{"compound": "TiZrBiNaO6", "space_group": "Cm", "method": "DFT-PBEsol", "remark": "doubtful: it includes the strain energy of another functional's geometry", "mixing enthalpy with respect to C2/m NaBiTi2O6 and C2/m NaBiZr2O6 [meV per atom]": 4.590}